Calculated properties

* Pd3Sn in Fm-3m: LDA (remark: doubtful: the cell is unstable against strain in DFT) C11 181.3 GPa, C12 200.1 GPa, C44 97.70 GPa
* ScWN3 in #161: vdW-DF3-opt1 (remark: doubtful: the cell is unstable against strain in DFT) C11 384.3 GPa, C12 196.5 GPa, C13 125.8 GPa, C33 261.6 GPa, C44 21.13 GPa